{"formula": "Cu3Au-type Ir3Zr", "xc": "r²SCAN", "current spin polarization P (majority minus minority) [%]": 0.00, "lowest Drude plasma frequency in any crystal direction [eV]": 6.13, "largest principal plasma frequency [eV]": 6.13, "ρλ product [10⁻¹⁶ Ω m²]": 8.4, "(ρλ)_min (best transport axis) [10⁻¹⁶ Ω m²]": 8.4, "ρ0λ along the worst transport axis [10⁻¹⁶ Ω m²]": 8.4}
{"formula": "Tc3FeAl8 intermetallic", "sg": "P4/mmm", "xc": "r²SCAN", "current spin polarization P (majority minus minority) [%]": 23, "lowest Drude plasma frequency in any crystal direction [eV]": 2.50, "largest principal plasma frequency [eV]": 2.95, "ρλ product [10⁻¹⁶ Ω m²]": 22.2, "(ρλ)_min (best transport axis) [10⁻¹⁶ Ω m²]": 19.2, "ρ0λ along the worst transport axis [10⁻¹⁶ Ω m²]": 24.0}
{"formula": "L21 TiCo2Ge", "xc": "r²SCAN", "current spin polarization P (majority minus minority) [%]": 100, "lowest Drude plasma frequency in any crystal direction [eV]": 2.95, "largest principal plasma frequency [eV]": 2.95, "ρλ product [10⁻¹⁶ Ω m²]": 26.1, "(ρλ)_min (best transport axis) [10⁻¹⁶ Ω m²]": 26.1, "ρ0λ along the worst transport axis [10⁻¹⁶ Ω m²]": 26.1}
{"formula": "Hf3ZrNi4 intermetallic", "sg": "Pmm2", "xc": "r²SCAN", "current spin polarization P (majority minus minority) [%]": 0.00, "lowest Drude plasma frequency in any crystal direction [eV]": 3.37, "largest principal plasma frequency [eV]": 4.13, "ρλ product [10⁻¹⁶ Ω m²]": 15.6, "(ρλ)_min (best transport axis) [10⁻¹⁶ Ω m²]": 12.3, "ρ0λ along the worst transport axis [10⁻¹⁶ Ω m²]": 18.7}
{"formula": "LaNi2Al3", "sg": "Cmcm", "xc": "r²SCAN", "current spin polarization P (majority minus minority) [%]": 0.00, "lowest Drude plasma frequency in any crystal direction [eV]": 2.89, "largest principal plasma frequency [eV]": 3.76, "ρλ product [10⁻¹⁶ Ω m²]": 20.7, "(ρλ)_min (best transport axis) [10⁻¹⁶ Ω m²]": 15.9, "ρ0λ along the worst transport axis [10⁻¹⁶ Ω m²]": 25.0}
{"formula": "cubic Laves phase lanthanum dialuminide", "xc": "r²SCAN", "current spin polarization P (majority minus minority) [%]": 0.00, "lowest Drude plasma frequency in any crystal direction [eV]": 3.83, "largest principal plasma frequency [eV]": 3.83, "ρλ product [10⁻¹⁶ Ω m²]": 16.2, "(ρλ)_min (best transport axis) [10⁻¹⁶ Ω m²]": 16.2, "ρ0λ along the worst transport axis [10⁻¹⁶ Ω m²]": 16.2}
{"formula": "Mn3FeCo4 intermetallic", "sg": "R-3m", "xc": "r²SCAN", "current spin polarization P (majority minus minority) [%]": 70, "lowest Drude plasma frequency in any crystal direction [eV]": 3.10, "largest principal plasma frequency [eV]": 3.14, "ρλ product [10⁻¹⁶ Ω m²]": 15.4, "(ρλ)_min (best transport axis) [10⁻¹⁶ Ω m²]": 14.9, "ρ0λ along the worst transport axis [10⁻¹⁶ Ω m²]": 15.6}
{"formula": "Nb2FeAl3 intermetallic", "sg": "P4332", "xc": "r²SCAN", "current spin polarization P (majority minus minority) [%]": 0.00, "lowest Drude plasma frequency in any crystal direction [eV]": 1.02, "largest principal plasma frequency [eV]": 1.02, "ρλ product [10⁻¹⁶ Ω m²]": 55.1, "(ρλ)_min (best transport axis) [10⁻¹⁶ Ω m²]": 55.1, "ρ0λ along the worst transport axis [10⁻¹⁶ Ω m²]": 55.1}
{"formula": "Ba2Al9 intermetallic", "sg": "R-3c", "xc": "r²SCAN", "current spin polarization P (majority minus minority) [%]": 0.00, "lowest Drude plasma frequency in any crystal direction [eV]": 2.95, "largest principal plasma frequency [eV]": 4.67, "ρλ product [10⁻¹⁶ Ω m²]": 26.7, "(ρλ)_min (best transport axis) [10⁻¹⁶ Ω m²]": 17.1, "ρ0λ along the worst transport axis [10⁻¹⁶ Ω m²]": 37.1}
{"formula": "epsilon-Al8Fe5", "xc": "r²SCAN", "current spin polarization P (majority minus minority) [%]": 0.00, "lowest Drude plasma frequency in any crystal direction [eV]": 1.05, "largest principal plasma frequency [eV]": 1.05, "ρλ product [10⁻¹⁶ Ω m²]": 60.2, "(ρλ)_min (best transport axis) [10⁻¹⁶ Ω m²]": 60.2, "ρ0λ along the worst transport axis [10⁻¹⁶ Ω m²]": 60.2}
{"formula": "Fe3Ir5", "sg": "Cmmm", "xc": "r²SCAN", "current spin polarization P (majority minus minority) [%]": 0.00, "lowest Drude plasma frequency in any crystal direction [eV]": 3.08, "largest principal plasma frequency [eV]": 3.35, "ρλ product [10⁻¹⁶ Ω m²]": 13.9, "(ρλ)_min (best transport axis) [10⁻¹⁶ Ω m²]": 13.3, "ρ0λ along the worst transport axis [10⁻¹⁶ Ω m²]": 14.9}
{"formula": "Fe7Co8Al intermetallic", "sg": "Pm-3m", "xc": "r²SCAN", "current spin polarization P (majority minus minority) [%]": 86, "lowest Drude plasma frequency in any crystal direction [eV]": 5.70, "largest principal plasma frequency [eV]": 5.70, "ρλ product [10⁻¹⁶ Ω m²]": 13.3, "(ρλ)_min (best transport axis) [10⁻¹⁶ Ω m²]": 13.3, "ρ0λ along the worst transport axis [10⁻¹⁶ Ω m²]": 13.3}
{"formula": "calcium cobalt silicide Ca3Co4Si4", "sg": "I-43m", "xc": "r²SCAN", "current spin polarization P (majority minus minority) [%]": 0.00, "lowest Drude plasma frequency in any crystal direction [eV]": 2.25, "largest principal plasma frequency [eV]": 2.25, "ρλ product [10⁻¹⁶ Ω m²]": 23.2, "(ρλ)_min (best transport axis) [10⁻¹⁶ Ω m²]": 23.2, "ρ0λ along the worst transport axis [10⁻¹⁶ Ω m²]": 23.2}
{"formula": "TmLu3Al8 intermetallic", "sg": "P3m1", "xc": "r²SCAN", "current spin polarization P (majority minus minority) [%]": 0.00, "lowest Drude plasma frequency in any crystal direction [eV]": 4.05, "largest principal plasma frequency [eV]": 4.49, "ρλ product [10⁻¹⁶ Ω m²]": 15.1, "(ρλ)_min (best transport axis) [10⁻¹⁶ Ω m²]": 14.5, "ρ0λ along the worst transport axis [10⁻¹⁶ Ω m²]": 15.4}
{"formula": "Hf2GaAl", "sg": "P4/mmm", "xc": "r²SCAN", "current spin polarization P (majority minus minority) [%]": 0.00, "lowest Drude plasma frequency in any crystal direction [eV]": 5.13, "largest principal plasma frequency [eV]": 6.06, "ρλ product [10⁻¹⁶ Ω m²]": 9.6, "(ρλ)_min (best transport axis) [10⁻¹⁶ Ω m²]": 8.7, "ρ0λ along the worst transport axis [10⁻¹⁶ Ω m²]": 11.8}
{"formula": "CrFe3Co4", "sg": "R-3m", "xc": "r²SCAN", "current spin polarization P (majority minus minority) [%]": 24, "lowest Drude plasma frequency in any crystal direction [eV]": 1.67, "largest principal plasma frequency [eV]": 1.75, "ρλ product [10⁻¹⁶ Ω m²]": 47.9, "(ρλ)_min (best transport axis) [10⁻¹⁶ Ω m²]": 43.4, "ρ0λ along the worst transport axis [10⁻¹⁶ Ω m²]": 50.5}
{"formula": "C15 Ir2Th", "xc": "r²SCAN", "current spin polarization P (majority minus minority) [%]": 0.00, "lowest Drude plasma frequency in any crystal direction [eV]": 4.17, "largest principal plasma frequency [eV]": 4.17, "ρλ product [10⁻¹⁶ Ω m²]": 10.4, "(ρλ)_min (best transport axis) [10⁻¹⁶ Ω m²]": 10.4, "ρ0λ along the worst transport axis [10⁻¹⁶ Ω m²]": 10.4}
{"formula": "YNi intermetallic", "sg": "Cmcm", "xc": "r²SCAN", "current spin polarization P (majority minus minority) [%]": 0.00, "lowest Drude plasma frequency in any crystal direction [eV]": 3.24, "largest principal plasma frequency [eV]": 5.22, "ρλ product [10⁻¹⁶ Ω m²]": 12.2, "(ρλ)_min (best transport axis) [10⁻¹⁶ Ω m²]": 8.8, "ρ0λ along the worst transport axis [10⁻¹⁶ Ω m²]": 21.0}
{"formula": "Cu3Au-type Ir3Ti", "xc": "r²SCAN", "current spin polarization P (majority minus minority) [%]": 0.00, "lowest Drude plasma frequency in any crystal direction [eV]": 5.88, "largest principal plasma frequency [eV]": 5.88, "ρλ product [10⁻¹⁶ Ω m²]": 8.1, "(ρλ)_min (best transport axis) [10⁻¹⁶ Ω m²]": 8.1, "ρ0λ along the worst transport axis [10⁻¹⁶ Ω m²]": 8.1}
{"formula": "W2OsRh3 intermetallic", "sg": "Pmn21", "xc": "r²SCAN", "current spin polarization P (majority minus minority) [%]": 0.00, "lowest Drude plasma frequency in any crystal direction [eV]": 3.86, "largest principal plasma frequency [eV]": 4.87, "ρλ product [10⁻¹⁶ Ω m²]": 11.0, "(ρλ)_min (best transport axis) [10⁻¹⁶ Ω m²]": 9.8, "ρ0λ along the worst transport axis [10⁻¹⁶ Ω m²]": 14.2}
{"formula": "MnIr3 intermetallic", "sg": "P63/mmc", "xc": "r²SCAN", "current spin polarization P (majority minus minority) [%]": 0.00, "lowest Drude plasma frequency in any crystal direction [eV]": 2.74, "largest principal plasma frequency [eV]": 3.74, "ρλ product [10⁻¹⁶ Ω m²]": 13.2, "(ρλ)_min (best transport axis) [10⁻¹⁶ Ω m²]": 9.0, "ρ0λ along the worst transport axis [10⁻¹⁶ Ω m²]": 17.1}
{"formula": "tantalum cobalt silicide TaCoSi", "sg": "Pnma", "xc": "r²SCAN", "current spin polarization P (majority minus minority) [%]": 0.00, "lowest Drude plasma frequency in any crystal direction [eV]": 1.18, "largest principal plasma frequency [eV]": 1.75, "ρλ product [10⁻¹⁶ Ω m²]": 55.0, "(ρλ)_min (best transport axis) [10⁻¹⁶ Ω m²]": 41.2, "ρ0λ along the worst transport axis [10⁻¹⁶ Ω m²]": 75.6}
{"formula": "Ti2GaAl intermetallic", "sg": "P4/mmm", "xc": "r²SCAN", "current spin polarization P (majority minus minority) [%]": 0.00, "lowest Drude plasma frequency in any crystal direction [eV]": 4.34, "largest principal plasma frequency [eV]": 5.12, "ρλ product [10⁻¹⁶ Ω m²]": 9.9, "(ρλ)_min (best transport axis) [10⁻¹⁶ Ω m²]": 9.1, "ρ0λ along the worst transport axis [10⁻¹⁶ Ω m²]": 11.9}
{"formula": "gadolinium ruthenium silicide GdRu2Si", "sg": "Cmcm", "xc": "r²SCAN", "current spin polarization P (majority minus minority) [%]": 0.00, "lowest Drude plasma frequency in any crystal direction [eV]": 2.19, "largest principal plasma frequency [eV]": 3.38, "ρλ product [10⁻¹⁶ Ω m²]": 21.8, "(ρλ)_min (best transport axis) [10⁻¹⁶ Ω m²]": 18.1, "ρ0λ along the worst transport axis [10⁻¹⁶ Ω m²]": 34.0}
{"formula": "CoAl4", "sg": "Cmmm", "xc": "r²SCAN", "current spin polarization P (majority minus minority) [%]": 0.00, "lowest Drude plasma frequency in any crystal direction [eV]": 3.62, "largest principal plasma frequency [eV]": 5.84, "ρλ product [10⁻¹⁶ Ω m²]": 18.5, "(ρλ)_min (best transport axis) [10⁻¹⁶ Ω m²]": 13.2, "ρ0λ along the worst transport axis [10⁻¹⁶ Ω m²]": 26.3}